Simulation summary

Sr2GeSe3 in P-3m1, no. 164 / HSE12s / calculated bandgap energy 2.11 eV
FrRbAg2Te2 in P-3m1, at 3 GPa / HSE06 hybrid DFT / volume 33.4 Å3/atom
LiAlO2 in I-42d / HISS / calculated direct band gap 8.356 eV
MgZnGe2As4 in I-4, no. 82 / MACE-MPA-0 (machine-learned potential) / arithmetic mean of the Voigt and Reuss shear moduli 21.73 GPa / VRH Young's modulus 57.99 GPa / c11 77.25 GPa / c12 51.75 GPa / c13 49.19 GPa / c33 71.46 GPa